* tetragonal CaSrTi2O6 (P4/mmm), at the lattice parameters of CaSrHf2O6: DFT-PBE calculated Eg (direct) 1.767 eV
* MnSnBi (Fmmm), -2.25% biaxial strain in the (010) plane: DFT-PBE atomic volume 22 Å³ per atom
* hexagonal NbW3Se8 (P-6m2), +3% (0001) biaxial strain: r²SCAN+rVV10 calculated VBM–CBM gap 0.0 eV
* tetragonal InLiO (P4/mmm), +1.5% (001) biaxial strain: DFT (LDA) atomic volume 13 Å³ per atom
* orthorhombic WMo3Te8 (Pmm2), +0.8% (010) biaxial strain: rev-vdW-DF2 (remark: doubtful) CBM effective mass 0.52 m₀
* rhombohedral RuCoSi4 (R-3m): DFT-PBEsol average DOS within approximately ±0.2 eV of the Fermi level 0.356 states/eV per atom
* SbAlO3 (R3m): MACE-MPA-0 (machine-learned potential) E_form -2.2 eV atom⁻¹
* orthorhombic PbSrHf2O6 (Pmm2): MACE-MPA-0 (machine-learned potential) (remark: without LO-TO splitting) maximum zone-center phonon frequency (no LO-TO splitting) 752 cm⁻¹
* monoclinic Sc5GaN6 (C2/m): PET-MAD-S 1.6+D3(BJ) (machine-learned potential) softest optical mode frequency at q = 0 (negative if unstable) 89.27 cm⁻¹
* hexagonal V2NbN3 (P-6), biaxially strained by +2.25% in the (0001) plane, cell otherwise fixed: DFT-PBEsol average DOS within approximately ±0.2 eV of the Fermi level 0.278 states/eV per atom, E_strain 22.03 meV per atom, average of the two in-plane principal stresses (tension taken as positive) 15.46 GPa
* rhombohedral HfWCSi (R3m): DFT-r2SCAN E_form -0.3 eV atom⁻¹
* monoclinic Sn4SiGe3 (Pm): MACE-MPA-0 (machine-learned potential) atomic volume 29 Å³ per atom